Simulation summary

orthorhombic Pd6PtIn2 in #69 by DFT-r2SCAN => principal EFG component Vzz at the In site -3.62 ×10²¹ V/m², η of the EFG at In 0.95, magnitude of CQ(In) 67.6 MHz, In NQR frequency ν_NQR (highest line) 10.4 MHz
C6H6ClN3 in P21/c by r2SCAN+rVV10 => principal EFG component Vzz at the Cl site -2.95 ×10²¹ V/m², η of the EFG at Cl 0.31, magnitude of CQ(Cl) 5.83 MHz, Cl NQR frequency ν_NQR (highest line) 2.96 MHz